Task: estimate the r2SCAN+rVV10 result for Al2NaRbTe4 [P4/mcc].
Answer: bulk elastic modulus 24 GPa

Task: estimate the r2SCAN+rVV10 result for BaTeF6 [R-3].
Answer: bulk elastic modulus 47 GPa

Q: What does r2SCAN meta-GGA give for Ba4Pd3Si16As4 [P-43n]?
A: The bulk elastic modulus is 80 GPa.

Task: estimate the r2SCAN+rVV10 result for BeCd2ZnAs8 [P-1].
Answer: bulk elastic modulus 57 GPa

Q: What does r2SCAN+rVV10 give for Sn2GaGe2 [I-4]?
A: The bulk elastic modulus is 55 GPa.

Q: What does DFT (PBEsol) give for ThRh2Zn [P4/mmm]?
A: The bulk elastic modulus is 158 GPa.

Q: What does r2SCAN meta-GGA give for Al5Au3Y2 [Ibam]?
A: The bulk elastic modulus is 107 GPa.

Q: What does r2SCAN meta-GGA give for AlRu2P [P21]?
A: The bulk elastic modulus is 199 GPa.

Q: What does r2SCAN+rVV10 give for CuAu-ordered Ga2SbAs [P-4m2]?
A: The bulk elastic modulus is 64 GPa.

Task: estimate the r2SCAN meta-GGA result for TlPt [P6/mmm].
Answer: bulk elastic modulus 113 GPa

Task: estimate the r2SCAN meta-GGA result for CuTmAsO [P4/nmm].
Answer: bulk elastic modulus 93 GPa

Q: What does r2SCAN meta-GGA give for HfAlTe3 [R-3]?
A: The bulk elastic modulus is 21 GPa.

Task: estimate the r2SCAN meta-GGA result for Ga8Cu2Na [I4/mmm].
Answer: bulk elastic modulus 70 GPa

Q: What does r2SCAN meta-GGA give for Ir3GdO6 [C2/m]?
A: The bulk elastic modulus is 150 GPa.

Q: What does r2SCAN+rVV10 give for GeTe2 [I-42d]?
A: The bulk elastic modulus is 16 GPa.

Q: What does r2SCAN+U give for MoCs2O3 [Cmcm]?
A: The bulk elastic modulus is 49 GPa.